DFT results

TlAu3O6 [C2/m], sheet, 2 layers / rVV10 / electron affinity 5.54 eV
germanium diarsenide (GeAs<sub>2</sub>) [Pbam], two-dimensional crystal, 1-layer-thick film / TM / electron affinity 3.90 eV
scandium sesquitelluride (Sc<sub>2</sub>Te<sub>3</sub>) [Immm], (010) surface plane, 11.5 Å thick film / r2SCAN / electron affinity 4.46 eV
CdGa<sub>2</sub>SnO<sub>6</sub>(001) surface [C2/c], 5.5 Å thick film / r2SCAN / electron affinity 4.43 eV